First-principles data

DFT-r2SCAN run on rhombohedral Al7Zn2Ca3 (space group No. 166) finished: resistivity times mean free path along worst axis = 22.1 ×10⁻¹⁶ Ω m²
DFT-r2SCAN run on orthorhombic AgLiS (space group No. 70) finished: hole mass (along a) = 0.24 m_e, hole mass (along b) = 2.1 m_e, hole mass (along c) = 4.1 m_e
DFT-r2SCAN run on AgAu(CN)4 (space group P2/c) finished: elastic constant (C44) = 4.5 GPa, elastic constant (C55) = 22.3 GPa, elastic constant (C66) = 4.9 GPa, elastic constant (C15) = -30.1 GPa, elastic constant (C25) = -7.4 GPa, elastic constant (C35) = -17.5 GPa
DFT-r2SCAN run on tetragonal BiGa2Pd9 (space group No. 123) finished: resistivity times mean free path along worst axis = 17.5 ×10⁻¹⁶ Ω m²
r²SCAN+rVV10 run on rhombohedral PuY3Rb4Te8 (space group No. 166) finished: volume = 37 Å³ per atom
DFT-r2SCAN run on tetragonal Fe2DyB2 (space group No. 139) finished: nearest neighbours (Fe–B) = 2.09 Å, nearest neighbours (Dy–B) = 2.76 Å
DFT-r2SCAN run on tetragonal Fe4VHf3 (space group No. 123) finished: log moment slope with log volume = 4.75, hydrostatic bulk modulus = 119 GPa
DFT-r2SCAN run on orthorhombic In2ZnPt2NiZr3 (space group No. 38) finished: states at the Fermi level per eV per atom of its element (Zr 4d) = 0.39, states at the Fermi level per eV per atom of its element (Ni 3d) = 0.31, states at the Fermi level per eV per atom of its element (Pt 5d) = 0.12, states at the Fermi level per eV per atom of its element (Zn 3d) = 0.005, states at the Fermi level per eV per atom of its element (In 5s) = 0.019, states at the Fermi level per eV per atom of its element (In 5p) = 0.24
DFT-r2SCAN run on AgS2O7 (space group P-1) finished: elastic constant (C24) = 5.7 GPa, elastic constant (C25) = 2.6 GPa, elastic constant (C26) = -5.0 GPa, elastic constant (C34) = 6.1 GPa, elastic constant (C35) = -3.1 GPa, elastic constant (C36) = -8.0 GPa
DFT-HSE06 run on C13H9N3O5 (space group P21) finished: calculated band gap = 3.0 eV
DFT-r2SCAN run on orthorhombic Co3FeMn4 (space group No. 71) finished: mean Bader charge (Mn) = 0.25 e, mean Bader charge (Fe) = 0.26 e, mean Bader charge (Co) = -0.42 e
DFT-HSE06 run on triclinic InMnF6 (space group No. 2) finished: calculated band gap = 3.2 eV